First-principles data

formula	case	functional	remark	intensity-weighted harmonic frequency ΣI_iω_i/ΣI_i [cm⁻¹]
SiO2(101) (α-cristobalite, 4.9 single silanols/nm²)	band of the bend of CH bonded to two C and Hf (the 4th highest in wavenumber of 5 such; 2 modes per cell) at the reacting site after the step O-Hf(C5H5)(NMe2)(OH)* + H2O → O-Hf(C5H5)(OH)2* + HNMe2 (earlier: HfCp(NMe2)3 binds at O-H and loses NMe2 as HNMe2, then H2O replaces the grafted group's NMe2 with OH, releasing HNMe2), simulation cell of 1.6 nm²	DFT (PBEsol)	such values missed their lab check in r2SCAN+rVV10; the product may have lower forms	880